Calculated properties

We ran DFT-r2SCAN on Sc3O4 (space group C2/c, #15) and found that its theoretical density is 3.77 g cm⁻³, its energy relative to competing phases is 88 meV atom⁻¹ and its cohesion energy is 6.94 eV atom⁻¹.
We ran r2SCAN+rVV10 on Fe2ScSbS5 (space group C2/m, #12) and found that its average volume per atom is 22 Å³ per atom.
We ran r2SCAN+U on CuGeO3 (copper metagermanate) (space group Cc, #9) (remark: not an altermagnet) and found that its current spin polarization along the optimal direction is 0.00 %, its max. AM spin splitting is 0.00 eV and its avg. altermagnetic splitting ΔE_avg is 0.000 eV.
When SrMo2SnAs6 (space group P-1) is calculated with DFT-r2SCAN, the heat of formation is -0.4 eV atom⁻¹.
When SrHfSnS5 (space group P21/m) is calculated with DFT-r2SCAN, the theoretical density is 4.74 g cm⁻³ and the cohesion energy is 4.72 eV atom⁻¹.
When YCo(BO3)2 (space group C2, #5) is calculated with r2SCAN+U, the average volume per atom is 11 Å³ per atom.
When Ca5VP4 (space group P21/m, #11) is calculated with DFT-r2SCAN, the heat of formation is -1.2 eV atom⁻¹.
We ran r2SCAN+rVV10 on CuMnOSe (space group P2/c, #13) and found that its heat of formation is -1.0 eV atom⁻¹.